DFT results

crystal  symmetry  system  theory  remark  result
Sc2TiZn  P4/mmm  -  r²SCAN  -  theoretical density 4.293 g/cc; avg. NN distance r_NN 2.942 angstrom; unit-cell parameter a 3.161 angstrom; lattice parameter c 7.867 angstrom; average Ti-site bond length (12 nearest neighbors) 3.088 angstrom
monoclinic CdSnS2  No. 5  -  GGA-PBEsol  -  theoretical density 5.182 g/cc; unit-cell parameter a 6.705 angstrom; β angle of the conventional unit cell 104.7 degrees; average Cd-site bond length (4 nearest neighbors) 2.573 angstrom
Sn5PbS2Se2Te2  Amm2  -  HSE  -  theoretical density 6.128 g/cc; avg. NN distance r_NN 2.831 angstrom; unit-cell parameter a 6.111 angstrom; unit-cell parameter b 6.111 angstrom; lattice parameter c 18.55 angstrom; mean interatomic distance between lead and its 6 nearest neighbouring atoms 3.089 angstrom
rhombohedral MgSc2Se4  No. 160  -  r²SCAN  -  theoretical density 3.883 g/cc; avg. NN distance r_NN 2.615 angstrom; unit-cell parameter a 4.300 angstrom; lattice parameter c 34.46 angstrom; mean radius of the first coordination shell around the selenium site 2.680 angstrom
cubic AlRuSr2O6  No. 225  +1.5% biaxial strain in the (001) plane  HSE  not the ground state  theoretical density 5.751 g/cc; avg. NN distance r_NN 2.077 angstrom; minimum first-shell coordination distance d_min of Al 1.874 angstrom; largest Al–ligand distance in the first coordination shell 1.947 angstrom; out-of-plane strain ε_⊥ for the (001) orientation -1.100 %
RbRhSe2  R-3m  -  r²SCAN  -  theoretical density 5.962 g/cc; avg. NN distance r_NN 2.745 angstrom; unit-cell parameter a 3.880 angstrom; lattice parameter c 22.19 angstrom; average Rb-site bond length (6 nearest neighbors) 3.357 angstrom
cubic ZnBe3Se4  No. 215  +0.5% biaxial strain in the (110) plane  r²SCAN  -  theoretical density 4.531 g/cc; avg. NN distance r_NN 2.279 angstrom; minimum first-shell coordination distance d_min of Be 2.261 angstrom; largest Be–ligand distance in the first coordination shell 2.269 angstrom; out-of-plane strain ε_⊥ for the (110) orientation -0.270 %
monoclinic RhCo2Y2Ge  No. 12  -  r²SCAN  -  theoretical density 8.032 g/cc; avg. NN distance r_NN 2.606 angstrom; unit-cell parameter a 8.281 angstrom; unit-cell parameter b 5.270 angstrom; lattice parameter c 5.171 angstrom; β angle of the conventional unit cell 120.3 degrees